Simulation summary

With DFT-HSE06, we obtain for an added O atom (bonded to 3 Ga at 1.90 to 1.92 Å; 1.2 Å into the GaN from the interface at the N face (000-1) of GaN) at an N dangling bond (backed by three Ga) with O in place of the N (charge 0; 1.2 Å into the GaN from the interface at the N face (000-1) of GaN) in a stack of Al2SiO5/GaN(0001) (remark: one small model of the interface) an IAO partial charge on O in the ground state of -0.74 e.

With HSE06 on HSE06+D3(BJ) geometries, we obtain for an O atom (bonded to 3 Hf at 1.97 to 2.20 Å; 2.1 Å from the defect's centre; 3.3 Å into the amorphous HfO2 from the interface) at an O vacancy (charge 0; 4.2 Å into the amorphous HfO2 from the interface) in a stack of amorphous HfO2 on single-layer WS2 (remark: one small model of the interface) an IAO partial charge on O in the ground state of -0.74 e.

With DFT-HSE06, we obtain for an O atom (bonded to 2 Hf at 1.92 to 1.93 Å with an angle of 135°; 1.2 Å from the defect's centre; 2.5 Å into the amorphous HfSiO4 from the interface) at an O vacancy (charge 0; 2.8 Å into the amorphous HfSiO4 from the interface) in a stack of (001)Si/HfSiO4 structure (remark: one small model of the interface; includes a wider rearrangement of the stack; atoms move off their sites) an IAO partial charge on O in the ground state of -0.71 e.

With DFT-HSE06, we obtain for an O atom (bonded to 3 Al at 1.74 to 1.90 Å; 2.6 Å from the defect's centre; 4.7 Å into the amorphous Al2O3 from the other interface) at an O vacancy (charge +2; 5.4 Å into the amorphous Al2O3 from the interface) in a stack of a-Al2O3/β-Ga2O3(-201) (remark: one small model of the interface; the glass has partly ordered; includes a wider rearrangement of the stack; atoms move off their sites) an IAO partial charge on O in the ground state of -0.91 e.

With DFT-HSE06, we obtain for an added O atom (bonded to 1 O at 1.45 Å, 1 Zn at 2.12 Å and 1 Hf at 2.21 Å; 1.0 Å into the amorphous HfO2 from the interface) at interstitial O (charge 0; 1.0 Å into the amorphous HfO2 from the interface) in a stack of a-HfO2 on a-In3GaZn2O8 (remark: one small model of the interface) an IAO partial charge on O in the ground state of -0.55 e.